Simulation summary

| formula | symmetry | method | remark | formation enthalpy [eV per atom] |
|---|---|---|---|---|
| MoAlSi | Fdd2 | PET-OMAD-S (machine-learned potential) | - | -0.47 |
| Ga4As3Bi | No. 215 | DFT (LDA) | - | -0.19 |
| zinc indium gallium sulfide (ZnInGaS4) | No. 82 | PET-OMAD-S (machine-learned potential) | - | -0.70 |
| lead mercury magnesium telluride (PbHg2MgTe4) | No. 82 | DFT (LDA) | doubtful: it includes the strain energy of another functional's geometry | -0.25 |
| indium aluminum gallium phosphide (In2Al3GaP6) | No. 1 | DFT (PBEsol) | - | -0.42 |
| Cd7S6Se | No. 160 | r2SCAN+D3(BJ) | - | -0.83 |
| intermetallic TaIrGa5 | No. 123 | DFT (PBEsol) | - | -0.21 |
| Li2ZnGeS4 | No. 121 | rev-vdW-DF2 | - | -0.98 |
| intermetallic Al4Pb | No. 87 | hybrid DFT (HSE06) | - | 0.23 |
| intermetallic Ta2Ru | No. 123 | r2SCAN+SOC | doubtful: it includes the strain energy of another functional's geometry | -0.31 |
| ordered InAs0.75Sb0.25 | No. 25 | PET-MAD-S 1.6 (machine-learned potential) | - | -0.33 |
| LaPtGe2Sn | No. 107 | rev-vdW-DF2 | - | -0.62 |
| titanium molybdenum boride (TiMo2B4) | No. 71 | DFT (PBEsol) | - | -0.79 |
| intermetallic CaMgZn2Cd | No. 119 | SG4 | - | -0.17 |
| magnesium indium germanide (Mg3InGe8) | No. 166 | vdW-DF2 | - | 0.04 |
| lead tin selenide (Pb5SnSe6) | No. 164 | hybrid DFT (HSE06) | - | -0.57 |
| NbW4VC6 | P-6m2 | DFT (PBEsol) | - | -0.22 |
| Zr3Ir2PdAl3 | P-62m | BLYP | - | -0.97 |
| hafnium vanadium germanide (HfVGe4) | No. 12 | PET-OMat-S (machine-learned potential) | - | -0.17 |
| intermetallic ScAlRh2 | No. 225 | mBEEF | - | -1.23 |
| InB2AlP4 | Pm | WC | doubtful: it includes the strain energy of another functional's geometry | -0.04 |
| NbRuPtPd | Pmmm | PET-MAD-S 1.6 (machine-learned potential) | - | -0.43 |
| TiNbAl2 | Fm-3m | optB88-vdW | doubtful: it includes the strain energy of another functional's geometry | -0.13 |
| Hg2Zn3S2Te3 | No. 160 | DFT (PBEsol) | - | -0.35 |
| SrCu2SiSe4 | No. 121 | r2SCAN+rVV10 | - | -0.84 |
| Mg2CdZnSe2S2 | No. 5 | PET-MAD-S 1.6 (machine-learned potential) | - | -1.21 |
| intermetallic BaPtPb3 | No. 107 | r2SCAN+SOC | - | -0.57 |
| Hf2Zr2CN3 | No. 47 | hybrid DFT (HSE06) | doubtful: it includes the strain energy of another functional's geometry | -1.65 |
| Nb2P3 | P-6m2 | r2SCAN+SOC | - | -0.79 |
| intermetallic AgSn2 | No. 225 | DFT (LDA) | - | 0.00 |
| MgZnZrTiN4 | No. 10 | AM05 | doubtful: it includes the strain energy of another functional's geometry | -1.07 |
| Hf2CuGa | Fm-3m | PET-MAD-S 1.6 (machine-learned potential) | - | -0.24 |